optB88-vdW on rev-vdW-DF2 geometries gives an ordered monolayer of the aminosilane C15H33NSi (O-H* + R-SiMe2(NMe2) → O-SiMe2R* + HNMe2, R = undec-10-enyl) on 4H-SiC(0001) surface with 1 ML OH (one per outermost Si atom) (1-molecule cell, 2.04 molecules/nm²) (remark: not checked against measurements; on the hexagonally stacked one of this polytype's two terraces; the reference surface relaxed to a lower form) a reaction energy per molecule relative to the uncoated surface and gas-phase molecules (negative = favorable) of -1.36 eV.